Zn2BeTe3 in P3m1, No. 156 / HSE06 / volume: 26.8 Å³/atom
Al4InRh5 in P4/mmm, No. 123 / PET-OMat-S (machine-learned potential) / volume: 14.2 Å³/atom
Ti2ZrHfS8 in P2/m, No. 10 / rev-vdW-DF2 / volume: 20.5 Å³/atom
Mn2LiNaCl6 in R3, No. 146 / r²SCAN+rVV10 / volume: 21.4 Å³/atom